Simulation summary

1. Ti3TaMo8 (space group No. 71): r2SCAN meta-GGA worst-axis resistivity scaling figure of merit ρ0 × λ 15.2 ×10⁻¹⁶ Ω m²
2. AgCuF3 (space group No. 15): r2SCAN shifted to the HSE06 gap direct absorption onset at α = 1 μm⁻¹ 3.86 eV, calculated energy difference ΔE (absorption onset minus band gap) 0.00 eV, direct absorption onset at α = 10 μm⁻¹ 3.87 eV, optical absorption coefficient for vertical transitions at a wavelength of 589 nm 0.00 per μm, photovoltaic efficiency limit of a 0.5 μm film from direct optical transitions 0.1 %